First-principles data

## α-cristobalite SiO2(101) surface with 4.9 single silanol groups per nm², surface O atom (bonded to H and Si, and to Al of the adsorbate; 0.1 Å above the adsorbate-free surface's top heavy atom) beside intact adsorbed Al(NEt2)3, adsorbed at a surface density of 0.61 × 10¹⁴ per cm²
r2SCAN+rVV10 results
remark: at best metastable, as a reacted form is lower
O–H bond length: 0.98 angstrom
O–Si bond length: 1.68 angstrom
O–Al bond length to the adsorbate: 1.97 angstrom

## bare m-HfO2(001) surface, surface O atom (bonded to H and 2 Hf; 0.1 Å above the adsorbate-free surface's top heavy atom) beside reacted H2O2 (split into HO2 (on Hf) and H (on O)), adsorbed at a surface density of 0.95 × 10¹⁴ per cm²
r2SCAN+rVV10 results
remark: the surface is metastable, as it has a lower form; other products may be lower
O–H bond length: 0.97 angstrom
minimum bond distance r_min(O–Hf): 2.09 angstrom
O-Hf bond length (max): 2.15 angstrom